Computed values

hexagonal copper scandium hafnium nitride (CuScHf$_{2}$N$_{4}$) (space group P6$_{3}$/mmc), (0001) facet; DFT (r2SCAN); ionization potential: 4.65 eV
LaAcCoAlO6 (space group P21/m), (112) surface, no spin; DFT (r2SCAN); ionization potential: 5.45 eV
trigonal lithium aluminum nitride (LiAlN) (space group P$\bar{3}$m1), (0001) facet; DFT (r2SCAN); ionization potential: 1.79 eV
monoclinic As$_{3}$InO$_{9}$ (space group P2$_{1}$/c), (0 0 1) facet; DFT (r2SCAN); ionization potential: 8.52 eV
ErY2CuO6 (space group P-1), (1-10) surface; DFT (r2SCAN) (remark: 4f levels left out); ionization potential: 6.13 eV
monoclinic H$_{2}$O$_{4}$Sr$_{2}$ (space group C2/m), (0 0 1) facet; DFT (r2SCAN); ionization potential: 3.72 eV
monoclinic As$_{2}$O$_{4}$Sr (space group P2$_{1}$/c), (1 0 1) facet; DFT (r2SCAN); ionization potential: 5.66 eV
orthorhombic AlIPo (space group Pnma), (0 1 0) facet; r2SCAN+rVV10; ionization potential: 6.01 eV